Simulation summary

Ti6CrMnIr4 (Amm2) by r2SCAN → Ir–neighbour distance averaged over the 8 closest atoms 2.655 Å
ordered LaNi2In0.5Ga1.5 (P-4m2) by MS1 → density of states N(E) averaged over approximately EF ± 0.4 eV 0.738 states/eV per atom
Hf2SiAsTe2 (P-4m2), 2D sheet, layer number N = 1 by rVV10 → E_form -0.6 eV per atom
MgLa2GeO6 (R-3), Ca_La defect, 1 of 8 replaced by r2SCAN → unit-cell parameter a 5.517 Å, c 13.29 Å, average distance from the dopant site to its 3 nearest neighbors 2.414 Å, atomic volume change ΔΩ/Ω0 -0.472 %